Calculations on Cs₃NbTe₄ (P4̄2₁c, No. 114) with DFT-HSE06 yield a theoretical least direct gap of 2.08 eV. With DFT-HSE06, we obtain for Ca3LuSb3 (R3c) a theoretical least direct gap of 1.25 eV. Calculations on CeMgF₆ (Fm3̄m, No. 225) with DFT-HSE06 yield a theoretical least direct gap of 5.29 eV. Calculations on La₂SnTe₃ (P4̄m2, No. 115) with DFT-HSE06 yield a theoretical least direct gap of 0.47 eV.